DFT results

subsurface interstitial H under the ferromagnetic Ni(111) surface, least tightly bound of 5 adsorbed H per cell (10.5 per nm²), incorporated at its most favorable site up to 2.15 Å into the slab, with the others kept on the surface | rev-vdW-DF2 (remark: this method missed its lab check on pure metals) | energy relative to the H adatom 0.59 eV